| Crystal | Symmetry | System | Theory | Result |
|---|---|---|---|---|
| La3Pt2 | R-3 | - | rSCAN | electronic density of states near the Fermi level (within about 0.4 eV) 0.918 states/eV per atom |
| Fe3Ni2 | R-3m | (10-11) slab, 9.9 Å slab | WC | work function 4.2 eV |
| zinc-blende magnesium selenide | F-43m | - | PBEsol | a 5.937 Å |
| SnGe7Se5Te3 | Pm | - | rev-vdW-DF2 | calculated band-gap energy 0.4 eV |